Si-site Cu at the coincidence heterointerface of CoSi2(111) (Si termination) with TaN(0001) (WC prototype, N termination), one solute atom per 0.86 nm², matched at 7:12 surface cells, rotated by 10.9°, TaN strained by -2.2% and -2.2% by RPBE (remark: not checked against measurements; an idealized interface, with no sites tried inside the TaN; a lower structure may exist; the clean interface may be only metastable) => E_seg at the most stable segregation site, relative to a substitutional site in bulk CoSi2 (negative if bound) -1.01 eV
Mo on the Si sublattice at the coincidence interface of Si-terminated CoSi2(111) against a graphene bilayer, substituting on the most compressed Si site, one solute atom per 1.10 nm², matched at 3:7 surface cells, rotated by 10.9°, graphene strained by 0.1% and 0.1% by r2SCAN+rVV10 (remark: not checked against measurements; an idealized interface, with no sites tried inside the graphene) => segregation energy relative to a substitutional site in bulk CoSi2 (negative = favorable segregation) -0.20 eV
Mn substituting for Si at the Σ5 (310)[001] symmetric tilt grain boundary in fluorite CoSi2, one solute atom per 0.89 nm² by r2SCAN meta-GGA (remark: not checked against measurements) => E_seg at the most stable segregation site, relative to a substitutional site in bulk CoSi2 (negative if bound) -0.99 eV
Ti in place of Si at the coincidence phase boundary where Si-terminated CoSi2(111) meets Si-terminated 3C-SiC(111), one solute atom per 1.10 nm², matched at 9:13 surface cells, rotated by 13.9°, SiC strained by 1.5% and 1.5% by RPBE (remark: not checked against measurements; an idealized interface, with no sites tried inside the SiC) => E_seg at the most stable segregation site, relative to a substitutional site in bulk CoSi2 (negative if bound) -0.58 eV
substitutional Sb on the Si site at the Si-terminated CoSi2(111)/Ti(0001) coincidence interface, one solute atom per 0.86 nm², matched at 7:12 surface cells, rotated by 10.9°, Ti strained by -2.2% and -2.2% by RPBE (remark: not checked against measurements; an idealized interface, with no sites tried inside the Ti; the partner has distorted; the interface was relaxed in a higher electronic state) => E_seg at the most stable segregation site, relative to a substitutional site in bulk CoSi2 (negative if bound) -0.53 eV
substitutional Sn on the Si site at the Si-terminated CoSi2(111)/Ru(0001) coincidence interface, substituting for Si 2.5 Å from the interface plane, one solute atom per 0.86 nm², matched at 7:13 surface cells, rotated by 5.2°, Ru strained by 2% and 2% by r2SCAN meta-GGA (remark: not checked against measurements; an idealized interface, with no sites tried inside the Ru) => segregation energy relative to a substitutional site in bulk CoSi2 (negative = favorable segregation) 0.28 eV
Al substituting for Si at the coincidence CoSi2–w-AlN interface (Si-terminated CoSi2(111), N-terminated AlN(000-1)), substituting for Si 1.1 Å from the interface plane, one solute atom per 1.10 nm², matched at 9:13 surface cells, rotated by 13.9°, AlN strained by 0.7% and 0.7% by r2SCAN meta-GGA (remark: not checked against measurements; an idealized interface, with no sites tried inside the AlN) => segregation energy relative to a substitutional site in bulk CoSi2 (negative = favorable segregation) -0.50 eV